{"compound": "one adsorbed Si atom on an W(211) substrate", "method": "PBEsol", "shortest interatomic distance to W at the top of the lowest hopping barrier [Å]": 2.50, "saddle-point height over the outermost atom of the clean surface, lowest-energy hopping path [Å]": 1.24, "net atomic charge from Bader analysis at the saddle of the easiest hop [e]": -0.27, "unsigned Hirshfeld spin moment of the adatom in the transition state for the easiest hop [μB]": 0.00}
{"compound": "single In adatom on clean tetragonal W2N(001) (β-Mo2N structure)", "method": "rev-vdW-DF2", "remark": "the surface is metastable, as it has a lower form", "nearest-neighbour distance to W at the preferred adsorption site [Å]": 2.90, "perpendicular height over the clean surface's highest atom, in the most favorable site [Å]": 1.72, "net Bader charge at the lowest-energy adsorption site [e]": -0.01, "abs(μ_spin) on the adatom (Hirshfeld, lowest site) [μB]": 0.00}